First-principles data

1. NbReS4 [P-1], Ta dopant on a Nb site (Ta(Nb)), 1 in 6: r2SCAN+D3(BJ) (remark: doubtful: the cells may differ in a second way, such as a distortion that only some of them made, so their differences needn't come from the stated change) density of states within about 0.4 eV of the Fermi energy 0.292 states/eV per atom
2. In2Ga4As3Sb3(10-10) slab [P31m], 6.4 Å film: HSE06 hybrid DFT ionisation energy 5.36 eV
3. TaMoFe4(10-10) slab [P-3m1], 4.0 Å film: r2SCAN meta-GGA (remark: doubtful: it includes the strain energy of another functional's geometry) surface energy 2.75 J/m^2
4. Ti3Ta2Al2C3 [R3m], neutral C vacancy (site 3 of 3), 40-atom cell, from the pure elements: r2SCAN meta-GGA defect formation energy 3.47 eV
5. HfTi3N4 [I4/mmm]: r2SCAN meta-GGA density of states within about 0.4 eV of the Fermi energy 0.427 states/eV per atom
6. Cs2GeP2 [Ibam]: r2SCAN meta-GGA lattice parameter a 7.539 Å, lattice parameter b 14.37 Å, cell parameter along the c axis 6.402 Å
7. Cu3InSe4(100) slab [I-42m], 14.0 Å film: DFT (PBEsol) work function φ 5.01 eV
8. V2Al [I4/mmm], neutral B in an interstitial position (B(i)), 27-atom cell: SCAN density of states within about 0.4 eV of the Fermi energy 0.812 states/eV per atom
9. Sn14SiC [I-42m]: vdW-DF-C09 (remark: doubtful: it includes the strain energy of another functional's geometry) E_mix (ref. Sn7Si and Sn7C, both P-4m2) -19.73 meV/atom
10. LiNi2Si(110) slab [Fm-3m], 9.7 Å film: HSE06 hybrid DFT theoretical E_g 0.00 eV
11. Ru2Rh [P-3m1]: r2SCAN meta-GGA lattice parameter a 2.702 Å, cell parameter along the c axis 12.88 Å
12. Sc2NO [C2/c]: SevenNet-l3i5 (machine-learned potential) bulk modulus K 185 GPa
13. In6ReSe7 [R3], close pair: r2SCAN meta-GGA M_tot per cell 4 μ_B, largest atomic spin magnetic moment 1.057 μ_B
14. Ga8TeSe3S4 [Pm]: DD-r2SCANH theoretical largest E_g near the Fermi energy 2.287 eV, theoretical electronic gap between occupied and empty levels 2.287 eV
15. HfAuCu4 [F-43m], neutral Au monovacancy (V(Au)), 24-atom cell, from the pure elements: r2SCAN meta-GGA defect formation energy 2.79 eV
16. ZrTi2Nb6(110) slab [C2/m], 8.3 Å film: DFT (PBEsol) work function φ 3.90 eV